We ran r²SCAN on B2 titanium aluminide (Pm-3m) and found that its density of states within about 0.2 eV of the Fermi energy is 0.952 states/eV per atom, its ⟨vF⟩ is 3.159 10⁵ m/s and its ΔE (vs. P3m1 phase) is -205.6 meV per atom. We ran r²SCAN on a sheet of WS2 and found that its Γ-point frequency of the computational cell's topmost phonon branch is 436.6 cm-1. We ran PET-OMAD-S+D3(BJ) (machine-learned potential) on Mg2RbAsSe (I-4m2) (remark: without LO-TO splitting) and found that its ω_max(Γ) is 328 cm-1. We ran WC on Ba2HfO4 (I4/mmm) and found that its computed Eg^dir is 3.554 eV.